{"compound": "In4NP2Sb", "space_group": "Pm", "method": "DFT-LDA", "density of states within about 0.2 eV of the Fermi level [states/eV per atom]": 0.187}